At the r²SCAN level, CaF2-type CoSi$_{2}$ (remark: doubtful: it includes the strain energy of another functional's geometry) shows an energy relative to the Cmce structure of -62.55 meV/atom.
At the PBEsol level, alpha-cristobalite SiO$_{2}$ shows an energy relative to the Cmce structure of -6.48 meV/atom.